DFT results

Formula; Symmetry; Theory; Result; measured
wurtzite LiF; P6₃mc; r2SCAN; magnetic moment 0.0 μB per atom; -
YTi₂O₅; Cc; r2SCAN+U; volume 12 Å³ per atom; -
CmPS₃; P1̄; r2SCAN+rVV10; "density 5.19 g/cm³; energy above competing phases 88 meV/atom; cohesive energy 4.61 eV/atom"; -
hexagonal tungsten bronze-type AlF₃; -; DD-r2SCANH; excess of the least direct gap over the band gap by DD-r2SCANH 0.00 eV; -
CaMgO2; Pmmn; derived from r2SCAN and from AFQMC on cohesion (with the RPA's size correction); cohesive energy by AFQMC per volume 0.454 eV/Å³; -
ScF₃; P3₁21; r2SCAN; "density 3.33 g/cm³; energy above competing phases 132 meV/atom; cohesive energy 5.79 eV/atom"; "ScF3 (Pm-3m): cohesive energy = 5.86 eV per atom (heats of formation); ScF3 (rhombohedral): density = 2.5 g/cm³"
(2 0 1) MnRhSi surface; Pnma; r2SCAN; surface energy 1.8 J/m²; -
CaV₂TcO₈; C2/m; HSE06; "largest atomic moment 1.67 μB; magnetisation 0.00 T; lead of parallel spins over the best other order -9 meV per magnetic atom"; -
ordered CuTiTa₀.₈Nb₀.₂O₅; Pnma; r2SCAN; formation energy -2.6 eV per atom; -
Ba2(AsO4)F; Pbcm; r2SCAN; magnetic moment 0.0 μB per atom; -
GaRuO₃; P3̄m1; r2SCAN; formation energy -1.2 eV per atom; -
WIr3Si4; P21/m; r2SCAN; "density 12.62 g/cm³; energy above competing phases 50 meV/atom; cohesive energy 6.57 eV/atom; states at Fermi level 0.34 per eV per atom"; -